DFT results

| compound | space group | case | method | remark | result |
|---|---|---|---|---|---|
| GaCr2V3(101) surface | P4/mmm, no. 123 | terminated by VCr over VGa | r2SCAN meta-GGA | - | moment within spheres of topmost atoms (Cr) 3.07 μB; moment within spheres of topmost atoms (V) 2.07 μB |
| Zr6CuTe2 | P-62m | (10-10) surface, ending in Zr over Te | r2SCAN meta-GGA | - | surface energy 1.37 J/m2 |
| ZrO2 | - | Sn_i diffusion, monoclinic, +4 charge state | HSE06 hybrid DFT | this method missed its lab check | migration barrier (along [1 0 1]) 2.06 eV |
| C15H15NO8 | P-1 | N vacancy | HSE06 hybrid DFT | - | transition level above valence band (0/-1) 3.12 eV; transition level below conduction band (0/-1) 0.15 eV |